Computed values

At the r2SCAN+rVV10 level, an F atom (bonded to C of the surface) of reacted F2 (split into F (on Si) and CH3F (with CH3 from the slab, with no bond to the surface)) on amorphous SiO$_2$ with 4.1 Si-CH$_3$ groups/nm² (θ = 0.69 nm⁻²) (remark: one small patch, and a learned potential made the glass; other products may be lower) shows a distance from adsorbate F to the bonded surface C atom of 1.39 angstrom and a z coordinate relative to the highest non-hydrogen atom of the slab without adsorbate of -1.6 angstrom.

At the HSE06 on r2SCAN geometries level, an O atom (bonded to 1 In, 1 Ga and 1 Zn; 3.63 Å from the defect) at an O vacancy (charge 0; the missing O was bonded to 2 In and 2 Zn; nearest metals In at 1.4 Å, Zn at 1.8 Å, In at 2.4 Å, Zn at 2.8 Å and In at 3.8 Å) in amorphous-phase InGaZnO$_4$ (remark: such values missed their lab check; a learned potential made the glass) shows an oxygen-17 quadrupolar coupling C_Q of 5.01 MHz.

According to HSE06, an As$_{\mathrm{O}}$ center in m-HfO$_2$ (at the O site with 4 Hf neighbors (average distance 2.20 Å), spin moment 0 μB in the +5 charge state and 1 μB in the +4 charge state, with the +5 charge state in a metastable structure) (remark: it has rearranged away from the named sites; one charge is never the lowest (negative U); an unsure charge correction; the host also self-traps holes; such energies were too low in their lab check) has a vertical valence-band-to-defect transition energy, initial charge +5 of 4.34 eV.

At the a mean-field microkinetic model on r2SCAN+rVV10//rev-vdW-DF2 (worse than guessing on published processes) level, thermal ALD of Ru on Ru(0001) from Ru(cymene)(chd), then O2 (doses: 10 Pa for 2 s then 100 Pa for 10 s, with 5 s purges, chd: 1,3-cyclohexadiene, cymene: p-cymene) (remark: this model missed its lab check; the model has no sink for the precursor's carbon, so any that stays limits growth; no growth of Ru, with solid RuO2 favoured; that may be false, as this functional puts deposition too far uphill) shows a net per-cycle Ru growth at 100 °C of 0.00 atoms/nm² and a net per-cycle Ru growth at 200 °C of 0.00 atoms/nm².

At the HSE06 level, monoclinic (P21/c) Hf0.5Zr0.5O2 with Y on 6.25% of the cation sites and F on 3.12% of the anion sites (stress-free, one quasi-random Hf15Zr15Y2O62F2 cell) (remark: not checked against measurements) shows a computed energy band gap (counting any defect levels) of 5.54 eV.